Calculated properties

Na2ZrCl6 in R-3 | r2SCAN+D3(BJ)-ATM | average volume per atom: 25.8 Å³/atom
Zn₃SSeTe in #44 | PBEsol | K_0: 63 GPa
MnCa₅P₄(010) in #8, 8.1 Å thick | HSE12s (remark: not the ground state) | conduction band minimum below the vacuum level: 2.81 eV
Cu₃Ag₂(100) in #123, 4.2 Å thick | r²SCAN | average nearest-neighbour interatomic distance: 2.540 Å | height difference between the highest and lowest nuclei in the film: 3.003 Å | closest atom–atom distance: 2.417 Å
rocksalt CrN in #225 | PBEsol+SOC (remark: not the ground state) | magnetic moment: 1.25 μ_B/atom
In₄Au₅Co in #8 | PET-OMat-S (machine-learned potential) | ΔH_f: -0.11 eV per atom
RhMnP(010) in #62, 3.6 Å thick | PBEsol | work function Φ: 4.56 eV
BaCaAs2 in P-6m2 | PBEsol | average volume per atom: 30.4 Å³/atom
NiTi₄Zr₃Si₈ in #6, neutral point defect Niᵢ, 32-atom host supercell, chemical potentials taken from the elemental phases | SCAN+rVV10 (remark: doubtful: it includes the strain energy of another functional's geometry) | formation energy: -0.76 eV
NbP2 in C2/m | r²SCAN | average volume per atom: 16.0 Å³/atom
Pt₂TaS₂Se₄ in #8, 2D form, 2-layer slab | r2SCAN+D3(BJ) | energy of cleavage: 0.49 J/m²
Mn₆CN₂ in #162, point defect P_N, 1 out of 6 | r²SCAN | a: 4.993 Å | c-axis lattice parameter: 4.419 Å | mean dopant-site bond length (CN = 6): 2.206 Å | relative change in mean atomic volume: 5.362 %
Ni₅Co in #65 | HSE06 | N(E) within ~0.2 eV of E_F: 0.352 states/eV per atom | spin polarisation near the Fermi level: -45.24 % | largest single-site spin moment (m_max): 2.161 Bohr magnetons
GaNaGeO₄ in #82, neutral point defect Fᵢ, supercell size: 35 atoms | r²SCAN | computed energy gap between occupied and unoccupied states: 1.413 eV
Ru₅W(101̄0) in #189, 8.2 Å thick | r2SCAN+rVV10 | computed band gap: 0.00 eV
Y2ZnSn in P21/m | r2SCAN+rVV10 | ΔH_f: -0.68 eV per atom